DFT results

LAK on r2SCAN geometries gives a Zn atom (neighbours O at 1.96, 2.01, 2.16 and 2.20 Å; H at 1.73 Å; nearest metal Ga at 3.09 Å; 1.73 Å from the defect) at an O vacancy with one H 2.3 Å away (charge 0; as H on metal; the missing O was bonded to 1 Ga and 2 Zn; the metals nearest to the vacant site are Ga at 1.7 Å, Zn at 1.8 Å, Zn at 2.2 Å, Zn at 2.6 Å and Ga at 3.2 Å) in amorphous InGaZnO_x (In/Ga/Zn molar ratio 1/3/6) (remark: a learned potential made the glass; this form is never the stable one in HSE06) a net s spin on the atom (in its PAW sphere) of 0.009 electrons, a net p spin on the atom (in its PAW sphere) of 0.018 electrons and a net d spin on the atom (in its PAW sphere) of 0.011 electrons.
HSE06 on r2SCAN geometries gives an In atom (neighbours O at 2.08, 2.08 and 2.20 Å; nearest metal Zn at 3.04 Å; 4.01 Å from the defect) with the most spin in its sphere at an O vacancy holding one H (charge 0; as H on metal; the missing O was bonded to 2 Ga and 1 Zn; nearest metals Zn at 1.8 Å, Ga at 2.0 Å, Ga at 2.8 Å, Ga at 3.7 Å and Ga at 4.0 Å) in low-density amorphous InGaZnO₄ (5.24 g/cm³) (remark: a learned potential made the glass; this form is never the stable one in HSE06) a net s spin on the atom (in its PAW sphere) of 0.238 electrons, a net p spin on the atom (in its PAW sphere) of 0.087 electrons and a net d spin on the atom (in its PAW sphere) of 0.002 electrons.